formula & symmetry & case & functional & zero phonon line (hole capture at charge -1) [eV] & relaxation energy (hole capture at charge -1) [eV] & mean phonon energy (hole capture at charge -1) [meV] & lower bound on the Huang Rhys factor (hole capture at charge -1) & classical barrier to nonradiative capture (hole capture at charge -1) [eV] & emission peak if radiative (hole capture at charge -1) [eV] \\
\hline
AgGa$_{2}$AsSe$_{2}$ & I$\bar{4}$m2 & selenium-site vacancy & r²SCAN+rVV10 with HSE06 band edges & 0.63 & 0.20 & 20 & 9.8 & 0.24 & 0.44 \\
KAgO & I4/mmm & nitrogen substituting for oxygen & r²SCAN with HSE06 band edges & 2.42 & 0.34 & 43 & 7.9 & 3.17 & 2.08 \\